First-principles data

crystal, symmetry, theory, result
Ba₂GeBiAs, "P2₁/m, No. 11", r2SCAN+rVV10, As 4p partial density of states at the Fermi level per eV per As atom 0.089
V(BF₄)₂, "C2/c, No. 15", r2SCAN+U, net magnetization 0.27 μB per atom
LaNiRuP₂, "I4̄m2, No. 119", DFT (r2SCAN), plasma frequency 3.08 eV; root mean square (RMS) electron velocity on the Fermi surface 2.94 ×10⁵ m/s; ρ_0 × λ 18.1 ×10⁻¹⁶ Ω m²; min. plasma freq. 2.68 eV; largest principal plasma frequency 3.26 eV; product of resistivity and electron mean free path along the most favourable axis 17.2 ×10⁻¹⁶ Ω m²
K₂Na(NH₂)₃, "P4₂/m, No. 84", DFT (r2SCAN), conduction-band density-of-states effective mass 0.49 m₀; conduction-band effective DOS at 300 K 8.5e+18 per cm³; energy difference between the first and second conduction bands 1.00 eV; hole mass 15 m₀; effective hole mass for density of states calculations 12 m₀; valence band effective density of states N_v at 300 K 1e+21 per cm³
YAlSi, I41md, DFT (r2SCAN), absorptance averaged over the solar spectrum in the opaque limit 44 %; daylight transmission at 10 nm thickness 24 %; width of the energy range where the principal components of Re ε differ in sign 0.00 eV; average interband ε₂ between 800 and 2500 nm 42
Cs₂S₂ (dicesium disulfide), "Immm, No. 71", r2SCAN+rVV10, VB1–VB2 splitting 0.35 eV
La₃Ir₄P₄, "Immm, No. 71", DFT (r2SCAN), distance between the nearest iridium and phosphorus atoms 2.36 Å; distance between the nearest lanthanum and phosphorus atoms 3.09 Å; distance between the nearest lanthanum and iridium atoms 3.13 Å
C₆H₁₄Cl₄N₄, "Pnnm, No. 58", r2SCAN+rVV10, average Bader volume per C atom 9.3 Å3; average Bader volume per H atom 3.0 Å3; average Bader volume per N atom 12.9 Å3; average Bader volume per Cl atom 32.6 Å3
Y₄CoRh₃, "P4/mmm, No. 123", DFT (r2SCAN), 4d orbital population per Y atom (occupied states) 2.1; E_F-referenced center of mass of the occupied Y 4d partial DOS -2.29 eV; 3d orbital population per Co atom (occupied states) 7.8; E_F-referenced center of mass of the occupied Co 3d partial DOS -1.79 eV; 4d orbital population per Rh atom (occupied states) 8.4; E_F-referenced center of mass of the occupied Rh 4d partial DOS -2.41 eV
C₉H₉Cl₂NO, "P1̄, No. 2", hybrid DFT (HSE06), computed band gap 4.30 eV
Li₂RaMg(PO₄)₂, "P3̄, No. 147", DFT (r2SCAN), effective mass of electrons in the (001) plane 0.47 m₀; electron effective mass along c 0.49 m₀
Al₂P₄S₁₃, "P1̄, No. 2", r2SCAN+rVV10, effective mass m_n* for electrons 23° away from [11̄1] 1.7 m₀; effective mass m_n* for electrons 12° away from [111] 7.0 m₀; effective mass m_n* for electrons 13° away from [101̄] 13 m₀